Computed values

a-IZO (In:Zn = 65:35)
functional: r2SCAN+rVV10
remark: a learned potential made the glass
electronic dielectric constant: 4.54
static dielectric constant: 16.0

a-Ti-W-Si-Nb-O (cation ratio Ti:W:Si:Nb = 51:22:15:12)
functional: r2SCAN+rVV10
remark: a learned potential made the glass
electronic dielectric constant: 4.33
static dielectric constant: 19.3

a-Si-La-Zr-O (cation ratio Si:La:Zr = 39:31:30)
functional: r2SCAN+rVV10
remark: a learned potential made the glass
electronic dielectric constant: 3.52
static dielectric constant: 15.4

a-La-Lu-Al-Hf-O (cation ratio La:Lu:Al:Hf = 32:30:20:18)
functional: r2SCAN+rVV10
remark: a learned potential made the glass
electronic dielectric constant: 3.94
static dielectric constant: 19.1

amorphous Si oxynitride with 45% N
functional: r2SCAN+rVV10
remark: a learned potential made the glass
electronic dielectric constant: 3.03
static dielectric constant: 5.90

a-Si-Ca-Mg-O (cation ratio Si:Ca:Mg = 55:36:9)
functional: r2SCAN+rVV10
remark: a learned potential made the glass
electronic dielectric constant: 2.60
static dielectric constant: 7.93

amorphous La52Al48 oxide
functional: r2SCAN+rVV10
remark: a learned potential made the glass
electronic dielectric constant: 3.60
static dielectric constant: 18.1

a-Zr-Al-O (cation ratio Zr:Al = 58:42)
functional: r2SCAN+rVV10
remark: a learned potential made the glass
electronic dielectric constant: 3.98
static dielectric constant: 17.8

a-Ga2O3
functional: r2SCAN+rVV10
remark: a learned potential made the glass
electronic dielectric constant: 3.60
static dielectric constant: 11.9

amorphous Al64Si25B11 oxynitride with 39% N
functional: r2SCAN+rVV10
remark: a learned potential made the glass
electronic dielectric constant: 3.17
static dielectric constant: 7.62

a-Zn-Ga-O (cation ratio Zn:Ga = 67:33)
functional: r2SCAN+rVV10
remark: a learned potential made the glass
electronic dielectric constant: 3.95
static dielectric constant: 11.9

amorphous Ge50Se27Te23
functional: r2SCAN+rVV10
remark: a learned potential made the glass
electronic dielectric constant: 15.8
static dielectric constant: 30.1

a-Hf-Sc-O (cation ratio Hf:Sc = 67:33)
functional: r2SCAN+rVV10
remark: a learned potential made the glass
electronic dielectric constant: 4.37
static dielectric constant: 20.8

amorphous Si67B19Al8Ca6 oxide
functional: r2SCAN+rVV10
remark: a learned potential made the glass
electronic dielectric constant: 2.26
static dielectric constant: 4.66

a-ITZO (In:Sn:Zn = 69:21:10)
functional: r2SCAN+rVV10
remark: a learned potential made the glass
electronic dielectric constant: 4.47
static dielectric constant: 16.6

a-Zn-Ge-W-O (cation ratio Zn:Ge:W = 56:30:14)
functional: r2SCAN+rVV10
remark: a learned potential made the glass
electronic dielectric constant: 3.64
static dielectric constant: 11.1